First-principles data

* [Mo(H2O)6]³⁺ complex in water, octahedral, spin multiplicity 4: B3LYP-D4/C-PCM with 12 explicit outer waters average molybdenum–water bond length 2.144 Å, average number of H-bonds donated to outer-shell waters 12, mean count of accepted hydrogen bonds from outer-sphere water 3